First-principles data

According to harmonic transition-state theory on RPBE//rev-vdW-DF2, the surface reaction AlH₂(N(CH₃)₃)(ads) → AlH₂(ads) + N(CH₃)₃(ads) on Al₃Ti(110) with Al termination has a log10 of the forward rate constant in s⁻¹ (200 °C) of 8.4, a log10 of the forward rate constant in s⁻¹ (300 °C) of 9.3, a log10 of the forward rate constant in s⁻¹ (400 °C) of 9.9 and a log10 of the backward rate constant in s⁻¹ (300 °C, per site at unit coverages) of 9.6.

According to HSE06-D3//r2SCAN+rVV10, aniline adsorbed on amorphous SiO2 with 4.1 Si-CH3 per nm² (coverage 0.69 per nm², intact) (remark: not checked against measurements; one small patch, and a learned potential made the glass) has an adsorption energy (negative if bound) of -0.93 eV.

At the transition-state theory on optB88-vdW//r2SCAN+rVV10 level, the reaction [C2H5O]* + MoF6 → F* + [C2H5O]MoF5 at a full inhibitor layer of ethanol (bound by EtOH → C2H5O* + ½ H2; 6.7 per nm²) on bare TiN(100) (1.78 nm² cell, gas at 10 Pa) (remark: not checked against measurements; each molecule is taken to wait as the bound ion; from a constrained structure, not a true saddle; with estimated vibrations) shows a log10 of the reaction probability per collision (400 °C) of -5.4.

According to r2SCAN ΔSCF, S on O's site next to interstitial H in monoclinic HfO2 [P21/c] (charge -1, on the O site with 3 Hf at 2.04 to 2.14 Å, atom: S with 5 Hf at 2.38 to 3.14 Å and 9 O at 2.62 to 3.07 Å, part of the defect) (remark: such values missed their lab check, which had only other elements) has a core-level S 2p binding-energy shift (relative to S on O's site at charge 0) of -0.20 eV, an initial-state part of the S 2p shift (relative to S on O's site at charge 0) of -0.14 eV and a final-state (screening) part of the S 2p shift (relative to S on O's site at charge 0) of -0.06 eV.